With PBEsol, we obtain for the (001) surface of FeRu (space group Fd-3m) (5.5 Å film) (remark: not the ground state) a surface energy per unit area of 3.06 J m⁻².
With PBEsol, we obtain for a (001)-oriented tetragonal As2Ni4Zr surface (space group P4_2/mnm, tetragonal) (thickness t = 9.3 Å) a surface energy per unit area of 1.90 J m⁻².
Calculations on the (11-20) surface of EuGe2-type CaSi2 (space group P-3m1) (9.7 Å film) with PBEsol (remark: doubtful: it includes the strain energy of another functional's geometry) yield a surface energy per unit area of 0.95 J m⁻².
Calculations on the (11-20) surface of HfTiN2 (space group P-6m2) (6.1 Å film) with PET-OMAD-S (machine-learned potential) yield a surface energy per unit area of 2.58 J m⁻².